Simulation summary

| Formula | Space group | System | Method | Computed band gap [eV] |
|---|---|---|---|---|
| S1 Sb2 Sc3 | P3̄m1 | - | HISS | 0.00 |
| Ru₄NiGe₅ (ruthenium nickel germanide) | C2/m | - | HSE06 | 0.00 |
| MgPbS₂ (magnesium lead sulfide) | R3̄m | - | r²SCAN+rVV10 | 1.06 |
| La₂GaN₃ (lanthanum gallium nitride) | C2/c | (001) facet, thickness t = 5.9 Å | HISS | 2.67 |
| CsY2TlSe4 | P-6m2 | (11-20) surface, 10.3 Å film | HSEsol | 2.45 |
| OsAl2 | I4/mmm | (001) surface, 16.6 Å film | PBEsol | 0.00 |
| intermetallic RhPtNi₂ | I4̄m2 | - | optB88-vdW | 0.00 |
| Ga2TeSe4 | C2/m | - | r²SCAN+D4 | 1.28 |
| VSe₂ (vanadium diselenide) | R3m | - | HISS | 0.56 |
| Ca5Mg | P-6m2 | (11-20) surface, 3.8 Å film | HSE06 | 0.00 |
| MgHf₂C (magnesium hafnium carbide) | R3m | (112̄0) facet, thickness t = 9.8 Å | HSE06 | 0.00 |
| intermetallic LaYAu₄ | - | thin film exposing the (101) face, thickness ≈ 10 Å, Ag substituted for the outermost Au | PBEsol | 0.00 |